When orthorhombic AgGaOS in Pmm2 is calculated with PBE+D3(BJ), the ΔEf is -0.77 eV/atom.
When a two-dimensional (2D) nanosheet of rhombohedral CdHfCl6 in R3 (1 layer) is calculated with LDA, the conduction band minimum below the vacuum level is 4.62 eV.
When a sheet of In2TeSe in Cm (2 layers) is calculated with LDA (remark: doubtful), the ionisation energy is 5.52 eV.
When a neutral O interstitial in GeSe2 in I-42d (24-atom cell, Ge-rich) is calculated with LDA (remark: doubtful: it relaxed to a cell whose proportions differ from the given one's by over 8%), the formation energy E_f is -0.87 eV.
When a (100)-oriented surface of tetragonal ZrCuSiAs in P4/nmm (5.5 Å film) is calculated with PBEsol, the electron work function is 4.62 eV.
We ran PBEsol on orthorhombic Pd3Ru in Imm2 and found that its calculated Eg is 0.00 eV.
When Cd on the Zn site in trigonal ordered Mg0.5Zn0.5Se in P3m1 (1 in 9) is calculated with MACE-MPA-0 (machine-learned potential), the ΔE_sub is 0.12 eV.
When a (010)-oriented surface of orthorhombic Ga in Cmce (7.7 Å film) is calculated with r2SCAN+D3(BJ), the electron work function is 4.44 eV. As measured, Ga (Cmce) has a work function of 4.19 eV.
We ran optB88-vdW on Mg on the Cu site in hexagonal CaCuP in P6_3/mmc (1 in 8) (remark: doubtful) and found that its N(E) within ~0.4 eV of EF is 0.224 states/eV per atom.
When Nb3V3Ga2 in R32 is calculated with PBE, the calculated density is 7.587 g/cm^3, the mean nearest-neighbour distance is 2.565 angstrom, the unit-cell edge length a is 7.066 angstrom, the c is 8.672 angstrom, the average distance from V to its 14 nearest neighbors is 2.901 angstrom and the average distance from Nb to its 14 nearest neighbors is 2.909 angstrom.
We ran HSE06@PBE on the (11-20) surface of GaAl2P3 in P3m1 (5.8 Å film) and found that its conduction band minimum below the vacuum level is 4.92 eV.
When a (110)-oriented surface of tetragonal NbAs in I4_1md (8.5 Å film) is calculated with TPSS, the ionisation energy is 3.95 eV.
When the (100) surface of GeTe in Pnma (18.0 Å film) is calculated with PBE, the calculated smallest direct gap is 0.729 eV.
When a (110)-oriented surface of α-Ta (11.7 Å film) is calculated with PBE, the mean nearest-neighbour distance is 2.806 angstrom, the separation of the film's two opposite outermost atomic planes is 9.169 angstrom and the minimum interatomic distance is 2.789 angstrom.
We ran PBEsol on AlN in R-3m (under +0.8% of biaxial strain in the (111) plane) and found that its calculated width of the largest electronic gap close to EF is 4.391 eV and its calculated energy separation between the highest filled and lowest empty states is 4.391 eV. When unstrained AlN (2H wurtzite, P63mc) is measured, the band gap is 6.3 eV (direct).
When the (11-20) surface of CaAl2Si2 in P-3m1 (8.3 Å film) is calculated with LDA, the conduction band minimum below the vacuum level is 3.48 eV.
We ran LDA on a (111)-oriented surface of cubic NiSi2 in Fm-3m (9.3 Å film) and found that its DOS at the Fermi level is 0.297 states/eV per atom.
When orthorhombic RhCo in Pmmn is calculated with SevenNet-0 (machine-learned potential) (remark: without LO-TO splitting), the top zone-centre optical mode is 251 cm-1.
When Hf on the Ta site in hexagonal TaMnFe4 in P6_3mc (16.7% Hf) is calculated with PBEsol, the N(E) within ~0.4 eV of EF is 1.206 states/eV per atom, the spin polarization near the Fermi level is -6.37 %, the total magnetic moment per cell is 47.18 μB and the maximum site-projected spin moment is 3.045 μB.
When a (111)-oriented surface of cubic ThTl3 in Pm-3m (11.0 Å film) is calculated with r2SCAN, the surface energy σ is 0.67 J/m².
When Ca3Ag3As2P in P-62m is calculated with LDA, the bulk modulus B is 80 GPa.
We ran LDA on the (0001) surface of Mo3InSe3 in P63/m (4.5 Å film) and found that its electron work function is 4.83 eV.
We ran PBE on a neutral Al-on-Ni antisite in trigonal TiNi2Al3 in P-3m1 (24-atom cell, from the pure elements) and found that its formation energy E_f is 0.60 eV.
We ran PBE on monoclinic GaAlNAs in Pm (remark: doubtful: it includes the strain energy of another functional's geometry) and found that its ΔEf is -0.49 eV/atom.